## C16 CuAl<sub>2</sub>
PBEsol results
remark: doubtful: it includes the strain energy of another functional's geometry
formation energy from the elements: -0.1 eV atom⁻¹
observed: formation enthalpy -40.2 kJ/mol, or -0.139 eV/atom (θ)

## ZrHfBa<sub>2</sub>O<sub>6</sub> (space group P4/mmm), niobium-for-hafnium substitution, site fraction 1/4
r2SCAN+rVV10 results
remark: doubtful: the moment doesn't fit the electron count, so bands are partly filled on this k-mesh
total spin moment m<sub>s</sub> of the cell: 0.645 Bohr magnetons
maximum local spin moment: 0.227 Bohr magnetons

## Zr<sub>4</sub>N<sub>4</sub>Cl<sub>3</sub>I, 2D sheet
r²SCAN results
unit-cell parameter a: 7.174 Å
cell parameter along the b axis: 8.238 Å
average nearest-neighbor distance: 2.333 Å
out-of-plane distance between the outermost atoms: 6.061 Å
mean nearest-neighbour (NN) distance of iodine for a coordination number of 2: 2.975 Å

## BN (space group P-6m2), sheet, 4 layers
LDA results
remark: doubtful
ionization energy: 6.3 eV

## ZnLi<sub>2</sub> (space group R3m), (11-20)-oriented surface, 7.1-Å-thick slab
PBE results
workfunction: 3.0 eV

## Ag<sub>2</sub>NaBr<sub>2</sub>I (space group P3m1), neutral vacant iodine site, 24-atom cell, μ<sub>i</sub> = μ<sub>i</sub>(pure element)
PBE+D3(BJ) results
remark: doubtful: it includes the strain energy of another functional's geometry
energy of formation: 2.7 eV

## W<sub>2</sub>S<sub>3</sub>Se (space group P3m1), phosphorus-for-sulfur substitution (site 3 of 3), site fraction 1/12
rVV10 results
unit-cell parameter a: 3.262 Å
lattice parameter c: 12.49 Å
average bond length at the dopant site (3 nearest neighbors): 2.453 Å
volumetric strain based on volume per atom: -0.413 %

## NaSbSeTe (space group R3m), (11-20)-oriented surface, 10.6-Å-thick slab
LDA results
ionization energy: 4.8 eV

## zinc-blende CdTe (space group F-43m), (110) surface, 9.3 Å film
HSE06@PBE results
theoretical minimum direct band gap: 2.011 eV
observed: bulk CdTe (F-43m): band gap 1.45 eV (bulk)

## GeSi<sub>2</sub> (space group P3m1), (11-20)-oriented surface, 3.9 Å layer with hydrogen surface passivation
PBE results
theoretical bandgap energy: 2.1 eV

## BaCl2, (001) film, about 9 Å thick
PBEsol results
CBM depth below vacuum: 1.6 eV

## MoSTe (space group P6<sub>3</sub>mc), 2D sheet, 1 layer thick
LDA results
remark: doubtful
ionization energy: 4.7 eV